Calculated properties

compound; system; theory; remark; result; lab value
V₂B₃ on top of Cd₂SeTe(001); -; r2SCAN with HSE06 band edges; this method failed its lab check; "electron barrier -0.34 eV; hole barrier 1.44 eV"; -
CoSi₂(111) contact to CoF₂(100); -; r2SCAN+rVV10 with HSE06 band edges; this method failed a lab check: a barrier's change between two metals on one substrate; "electron barrier 2.21 eV; hole barrier 2.76 eV"; -
Si₃Ge–TbO₁.₂₉N₀.₁₄ interface; -; r2SCAN with hybrid band edges; "a learned potential made the glass; this method failed its lab check; 4f levels left out"; "electron barrier 1.836 eV; hole barrier 1.381 eV"; -
LaMg₂(100) contact to Ca₄As₂O(001); -; r2SCAN+rVV10 with HSE06 band edges; this method failed a lab check: a barrier's change between two metals on one substrate; "electron barrier 0.58 eV; hole barrier 1.28 eV"; -
amorphous Hf0.8Zr0.2O1.22N0.52 on Ge; -; r2SCAN with hybrid band edges; "a learned potential made the glass; this method failed its lab check"; "electron barrier 1.914 eV; hole barrier 1.787 eV"; -
La(111) on top of KBr(110) (rock salt structure); -; r2SCAN+rVV10 with HSE06 band edges; -; electron barrier 1.14 eV; -
NiSi on top of O-terminated diamond(100); -; r2SCAN with HSE06 band edges; this method failed its lab check; "electron barrier 3.15 eV; hole barrier 2.15 eV"; -
Fm-3m TiC(100) on I-42m Ag2BaGeS4(001); -; r2SCAN+rVV10 with HSE06 band edges; this method failed a lab check: a barrier's change between two metals on one substrate; "electron barrier 1.08 eV; hole barrier 0.55 eV"; -
Rh(001) on AlN(11−20) (wurtzite structure); -; r2SCAN+rVV10 with HSE06 band edges; -; electron barrier 3.33 eV; -
Cu₃Au(111) on top of LaAlO₃(101̄4) (rhombohedral perovskite structure); -; r2SCAN+rVV10 with HSE06 band edges; -; electron barrier 1.77 eV; -
H interstitial at the PtSi(110)/Si(111) interface; 1.3×10¹⁴ per cm²; DFT-r2SCAN; "another sort of site lies lower; a lone dopant may differ; an idealized interface; this method failed its lab check"; "electron barrier 0.51 eV; hole barrier 0.26 eV"; -
TiAl(101) contact to YOF(0001); -; r2SCAN+rVV10 with HSE06 band edges; this method failed a lab check: a barrier's change between two metals on one substrate; "electron barrier 2.04 eV; hole barrier 4.62 eV"; -
NiSi₂(001) on Si(001); -; DFT-HSE06; "an idealized interface; the same calculation in r2SCAN failed its lab check"; "electron barrier 0.33 eV; hole barrier 0.82 eV"; -
LiTl(111) contact to LaOF(101); -; r2SCAN+rVV10 with HSE06 band edges; this method failed a lab check: a barrier's change between two metals on one substrate; "electron barrier 2.19 eV; hole barrier 4.21 eV"; -
Ca(001) on top of C(111) (diamond structure); -; r2SCAN+rVV10 with HSE06 band edges; -; electron barrier 3.54 eV; -
Ru(0001) on top of TiO₂(001) (brookite structure); -; r2SCAN+rVV10 with HSE06 band edges; -; electron barrier 0.82 eV; Ru on TiO2 (rutile): Schottky barrier for electrons 0 eV (n-type, in hydrogen atmosphere)
Nb₃Os on top of CdS(0001̄); -; r2SCAN with HSE06 band edges; this method failed its lab check; "electron barrier 0.18 eV; hole barrier 1.99 eV"; -
InP–Al₀.₉Ta₀.₁O₁.₆ interface; -; r2SCAN with hybrid band edges; "a learned potential made the glass; this method failed its lab check"; "electron barrier 2.819 eV; hole barrier 3.008 eV"; -
Ti₂Cu₃ on top of AlSb(001); -; r2SCAN with HSE06 band edges; this method failed its lab check; "electron barrier 0.92 eV; hole barrier 0.65 eV"; -
HfH₂ on top of 6H-SiC(0001̄); -; r2SCAN with HSE06 band edges; this method failed its lab check; "electron barrier 1.46 eV; hole barrier 1.45 eV"; -
OsO2 on 6H-SiC(000-1); -; r2SCAN with HSE06 band edges; this method failed its lab check; "electron barrier 2.07 eV; hole barrier 0.84 eV"; -
4H-SiC–Al₀.₆Si₀.₄O₁.₂₄N₀.₃₁ interface; -; r2SCAN with hybrid band edges; "a learned potential made the glass; this method failed a lab check: barrier for electrons"; electron barrier 1.497 eV; -
NdZn(100) contact to Si₃Ge(110) [diamond structure (100)]; -; r2SCAN+rVV10 with HSE06 band edges; "this method failed a lab check: a barrier's change between two metals on one substrate; 4f levels left out"; "electron barrier 0.26 eV; hole barrier 0.57 eV"; -
GaN–Sc₂Ti₂O₇ interface; -; r2SCAN with hybrid band edges; "a learned potential made the glass; this method failed a lab check: barrier for electrons"; electron barrier 0.964 eV; -
CuPd(110) on top of NaF(001) (rock salt structure); -; r2SCAN+rVV10 with HSE06 band edges; -; electron barrier 4.45 eV; -
W₅Si₃(110) contact to BaF₂(110); -; r2SCAN+rVV10 with HSE06 band edges; this method failed a lab check: a barrier's change between two metals on one substrate; "electron barrier 2.87 eV; hole barrier 5.96 eV"; -
Mo₂C(101) contact to RbTmO₂(0001); -; r2SCAN+rVV10 with HSE06 band edges; "this method failed a lab check: a barrier's change between two metals on one substrate; 4f levels left out"; "electron barrier 4.37 eV; hole barrier 0.75 eV"; -
cubic TaN(100) contact to GdInO₃(101̄0); -; r2SCAN+rVV10 with HSE06 band edges; "this method failed a lab check: a barrier's change between two metals on one substrate; 4f levels left out"; "electron barrier 0.73 eV; hole barrier 2.81 eV"; -
1L-SnSe₂ on a Pt₃Sn(111) electrode; -; r2SCAN+rVV10 with HSE06 band edges; this method failed a lab check: a barrier's change between two contacts, against spectra; "electron barrier 0.021 eV; hole barrier 1.414 eV"; -
Gd₂BiO₂(001) contact to SnSe(010) [Cmcm]; -; r2SCAN+rVV10 with HSE06 band edges; "this method failed a lab check: a barrier's change between two metals on one substrate; 4f levels left out"; "electron barrier -0.21 eV; hole barrier 0.69 eV"; -
NiAl(110) on top of NaF(001) (rock salt structure); -; r2SCAN+rVV10 with HSE06 band edges; -; electron barrier 3.10 eV; -
TiIr on top of AlN(0001); -; r2SCAN with HSE06 band edges; this method failed its lab check; "electron barrier 2.81 eV; hole barrier 2.80 eV"; -